Simulation summary

Calculations on PuIClF in R3m with r2SCAN+rVV10 yield a valence band effective density of states Nv at room temperature of 8.4e+20 cm^-3, a splitting between the top valence band and the next same-spin band of 0.20 eV and an energy distance to the opposite-spin VBM of 0.94 eV.
Calculations on CuNi5Br12 in C2/m with r2SCAN+U+rVV10 yield an EFG Vzz (Cu) of 18.2 ×10²¹ V/m², an asymmetry parameter η of the Cu EFG tensor of 0.02, a magnitude of e²qQ/h at the Cu site of 96.6 MHz and a highest pure quadrupole resonance frequency of copper of 48.3 MHz.
With r2SCAN shifted to the HSE06 gap, we obtain for SrY₂Si₂S₈ in Cc a refractive index nb at 589 nm of 2.35, a 589 nm refractive index along an indicatrix axis inclined at 19° to a of 2.36 and a refractive index at 589 nm at 12° to the c axis of 2.40.
With r2SCAN meta-GGA, we obtain for La₂Pd₄PtSn₃ in P-4m2 a La 5d PDOS at EF (states/eV/La atom) of 0.69, a La 4f PDOS at EF (states/eV/La atom) of 0.11, a Pd 4d PDOS at EF (states/eV/Pd atom) of 0.27, a Pt 5d PDOS at EF (states/eV/Pt atom) of 0.34, a Sn 5s PDOS at EF (states/eV/Sn atom) of 0.044 and a Sn 5p PDOS at EF (states/eV/Sn atom) of 0.63.